Calculated properties

Task: estimate the PET-OMAD-S (machine-learned potential) result for Ni3Sn (space group P63/mmc) (+0.8% biaxial strain in the (0001) plane).
Answer: lowest ω_opt(Γ) (< 0 if imaginary) 96.09 1/cm

Task: estimate the LC-ωPBE result for Y2C3N6 (space group C2/m) (+2.4% biaxial (001) strain at constant perpendicular cell length).
Answer: computed band gap Eg 8.77 eV

Task: estimate the r²SCAN result for Ba2PdCuSb2 (space group P-6m2) (remark: doubtful).
Answer: basal-plane resistivity due to electron-phonon scattering at room temperature 17.93 micro-ohm cm and electron-phonon coupling constant λ 0.231

Q: What does GGA-PBEsol give for Lu3InGaN5 (space group Imm2) (remark: doubtful)?
A: The orientationally averaged electronic relative permittivity εr,∞ is 9.556 and the orientationally averaged refractive index in the long-wavelength limit is 3.091.